Computed values

We ran r2SCAN, of the electrons alone, at long wavelengths on RhSbTe (Pca21) and found that its refractive index n is 4.770 and its refractive index anisotropy (Δn) is 0.016.
We ran a learned potential, at 300 K with vibrations, on a structure that the potential relaxed and DFT didn't on HoPd5Ge3 (Amm2) and found that its vibrationally corrected equilibrium volume at 300 K (machine learning interatomic potential) is 16.24 Å3/atom.
When Ba2Mg17 (R-3m) is calculated with r2SCAN, for the best-conducting or the mean polarisation, the ħω_p of the lowest plasmon (most conductive polarisation or polarisation average) is 9.99 eV.
When TbTl9 (P4/mmm) is calculated with r2SCAN, the volume is 29 Å3/atom.